Calculated properties

PBEsol gives TaNbSi (Fmmm) a lowest optical phonon at the zone centre (negative if imaginary) of 111.5 cm⁻¹.